Computed values

formula & space group & case & functional & remark & result \\
\hline
LuAl3 & Pm-3m & Lu_Al center & r2SCAN + dilute-defect thermodynamics & not checked against measurements & low-T effective defect formation energy, E_f^eff, for the on-stoichiometry crystal 2.30 eV \\
C in place of one Ti atom 2.2 Å below the TiN(100) surface & - & C relaxes off the site & BEEF-vdW on rescaled rev-vdW-DF2 geometries & the same calculation in rev-vdW-DF2 missed its lab check on pure metals; metastable, as a structure with a displaced host atom lies over 1 eV lower & energy cost of replacing one titanium atom by carbon, relative to gaseous CH4 less 2 H2 and to solid titanium 7.93 eV \\
WSi2 & I4/mmm & - & RPBE on rescaled r2SCAN geometries & not checked against measurements & bulk ballistic conductance per unit area along [1-10] at 300 K 0.133 ×10¹⁵ S/m² \\
F⁺ fragment ion production via e⁻ + TaHF3 → TaHF2 + F⁺ + 2e⁻ in the gas phase & - & - & PBE0-D3(BJ)//ωB97X-D3(BJ) & not checked against measurements; a ground state's spin is unsure & E_th (thermochemical, 0 K) 23.31 eV \\
the reaction CH3I* → CH3* + I* on Si-terminated C54-TiSi2(111) & - & - & optB88-vdW//rev-vdW-DF2 & the same calculation in rev-vdW-DF2 missed its lab check & transition-state energy relative to the adsorbed reactant 0.76 eV; saddle-point energy with respect to the gaseous reactant 0.18 eV \\
perovskite polymorph of KNbO3 & - & orthorhombic Amm2 film, (001) epitaxy, isotropic in-plane strain +1%, pseudocubic b ≥ a & r2SCAN+rVV10 & not checked against measurements & site-averaged Nb polar displacement δ_a 0.141 Å; average polar displacement of Nb along b 0.141 Å; average c-axis polar displacement of niobium atoms 0.000 Å \\
La-doped wurtzite GaN with La on 16.7% of cation sites & - & single-domain (0001) epitaxial film, -1% biaxial strain, alloy modeled by one Ga40La8N48 SQS & DFT (LDA) & the same calculation in r2SCAN+rVV10 missed its lab check & effective d33 of a film clamped by its substrate, along the film normal 3.00 pm/V \\
otherwise clean Si(111)2×2 with adatoms & - & reaction Cl* + H* → HCl(g) (recombinative desorption) at an adatom and the nearest rest atom (Si-Cl and Si-H), A = 1.54 nm² per surface cell & r2SCAN+rVV10 & this method missed its lab check on barriers; no saddle was found & activation energy barrier (E_a) 2.68 eV \\